| compound | system | method | remark | solution energy (taking up rock-salt SrO and giving off monoclinic ZrO2) [eV per Sr] |
|---|---|---|---|---|
| free-standing (111) slab of polar orthorhombic (Pca21) ZrO₂ with 6 cation layers | P along c, +P face capped with 1 OH⁻ and −P face with 1 H⁺, 1 Sr substituting Zr plus 1 O vacancy per 46 Å² cell, dopants in the top cation layer of the +P face | r2SCAN on r2SCAN+rVV10 geometries | not checked against measurements; includes a lasting rearrangement of the host | -1.733 |